DFT results

crystal, system, functional, remark, result
"supported Ru_6 cluster on bare TiN(111), Ti-terminated", "lowest form found, unreacted with the surface", RPBE, "the same calculation in r2SCAN+rVV10 missed its lab check; a much lower form may have been missed; a larger cell may hold a lower, longer shape; the program warned about an electronic state; the slab's magnetism may be an artefact", binding energy per atom relative to isolated adatoms (positive = bound) -0.09 eV; energy required to detach a single atom from the cluster onto the bare surface as an isolated adatom 0.07 eV
W3 on θ-TaN(0001) terminated by a full NH layer in place of the next N, "lowest form found, unreacted with the surface", GGA-PBEsol, the same calculation in r2SCAN+rVV10 missed its lab check; rests on an intact structure that is metastable against reacting with the surface; an idealized termination, "binding energy per atom relative to isolated adatoms (positive = bound) 0.80 eV; energy required to detach a single atom from the cluster onto the bare surface as an isolated adatom 1.75 eV; E/atom above the bulk metal 3.26 eV; per-atom atomization energy of the supported cluster, to free atoms and the bare surface 5.89 eV"
2-atom Pt nucleus on a Ru(0001) substrate, "lowest form found, unreacted with the surface", r2SCAN+rVV10, this method missed its lab check, "binding energy per atom relative to isolated adatoms (positive = bound) 0.12 eV; energy required to detach a single atom from the cluster onto the bare surface as an isolated adatom 0.24 eV; E/atom above the bulk metal 0.41 eV; per-atom atomization energy of the supported cluster, to free atoms and the bare surface 5.70 eV"
a 2-atom Al cluster on bare β-Si3N4(0001), "lowest form found, unreacted with the surface", rev-vdW-DF2, "the same calculation in r2SCAN+rVV10 missed its lab check; the surface is metastable, as it has a lower form", "binding energy per atom relative to isolated adatoms (positive = bound) -0.34 eV; energy required to detach a single atom from the cluster onto the bare surface as an isolated adatom -0.68 eV; E/atom above the bulk metal -0.80 eV; per-atom atomization energy of the supported cluster, to free atoms and the bare surface 4.15 eV"
4-atom In nucleus on a W(110) substrate, "lowest form found, unreacted with the surface", RPBE, the same calculation in r2SCAN+rVV10 missed its lab check, "binding energy per atom relative to isolated adatoms (positive = bound) 0.13 eV; energy required to detach a single atom from the cluster onto the bare surface as an isolated adatom 0.24 eV; per-atom atomization energy of the supported cluster, to free atoms and the bare surface 2.69 eV; fragmentation energy into adsorbed clusters of 2 and 2 atoms 0.29 eV"
"Cu_2/Si(100)-(2×1) with each dimer capped by one NH₂ and one H, all NH₂ groups lying along one side of the row", "lowest form found, unreacted with the surface", r2SCAN+rVV10, this method missed its lab check; an atom lies within the surface; may include a change of the surface itself; includes the cost of raising sunken adatoms to the surface; a much lower form may have been missed; rests on an intact structure that is metastable against reacting with the surface, binding energy per atom relative to isolated adatoms (positive = bound) 0.40 eV; energy required to detach a single atom from the cluster onto the bare surface as an isolated adatom 0.79 eV
a 3-atom Mo cluster on bare β-Mo2N(001), "lowest form found, unreacted with the surface", GGA-PBEsol, the same calculation in r2SCAN+rVV10 missed its lab check; rests on an intact structure that is metastable against reacting with the surface, "binding energy per atom relative to isolated adatoms (positive = bound) 0.57 eV; energy required to detach a single atom from the cluster onto the bare surface as an isolated adatom 1.11 eV; E/atom above the bulk metal 1.69 eV; per-atom atomization energy of the supported cluster, to free atoms and the bare surface 5.43 eV"
2-atom Re cluster on the bare α-Al₂O₃(0001) surface, "lowest form found, unreacted with the surface", rev-vdW-DF2, the same calculation in r2SCAN+rVV10 missed its lab check; the flat form isn't level, "binding energy per atom relative to isolated adatoms (positive = bound) 2.52 eV; energy required to detach a single atom from the cluster onto the bare surface as an isolated adatom 5.04 eV; E/atom above the bulk metal 4.25 eV; per-atom atomization energy of the supported cluster, to free atoms and the bare surface 3.83 eV"
"Cu_5/SiO₂(101) (α-cristobalite, 2.4 OSiMe3 nm⁻², 2.4 OH nm⁻²)", "lowest form found, unreacted with the surface", GGA-PBEsol, the same calculation in r2SCAN+rVV10 missed its lab check; an atom lies within the surface; may include a change of the surface itself; includes the cost of raising sunken adatoms to the surface, binding energy per atom relative to isolated adatoms (positive = bound) 1.69 eV; energy required to detach a single atom from the cluster onto the bare surface as an isolated adatom 1.93 eV
supported Pd_5 cluster on a single layer of WSe₂, "lowest form found, unreacted with the surface", GGA-PBEsol, the same calculation in r2SCAN+rVV10 missed its lab check, "binding energy per atom relative to isolated adatoms (positive = bound) 0.32 eV; energy required to detach a single atom from the cluster onto the bare surface as an isolated adatom 0.60 eV; E/atom above the bulk metal 1.74 eV; per-atom atomization energy of the supported cluster, to free atoms and the bare surface 2.71 eV; fragmentation energy into adsorbed clusters of 3 and 2 atoms 0.87 eV"
6-atom Rh nucleus on an Ag(111) substrate, "lowest form found, unreacted with the surface", r2SCAN+rVV10, this method missed its lab check, "binding energy per atom relative to isolated adatoms (positive = bound) 1.35 eV; energy required to detach a single atom from the cluster onto the bare surface as an isolated adatom 1.69 eV; E/atom above the bulk metal 1.66 eV; per-atom atomization energy of the supported cluster, to free atoms and the bare surface 4.13 eV; fragmentation energy into adsorbed clusters of 4 and 2 atoms 2.00 eV; fragmentation energy into adsorbed clusters of 3 and 3 atoms 2.16 eV"
"W2 on S-deficient monolayer MoS₂ (freestanding, one S vacancy per 16 top S sites)", "lowest form found, unreacted with the surface", HSE06+D3(BJ)//r2SCAN+rVV10, the same calculation in r2SCAN+rVV10 missed its lab check; each separated part has a vacancy of its own; rests on an intact structure that is metastable against reacting with the surface; the program warned about an electronic state; the flat form isn't level, binding energy per atom relative to isolated adatoms (positive = bound) -0.05 eV; energy required to detach a single atom from the cluster onto the bare surface as an isolated adatom -0.11 eV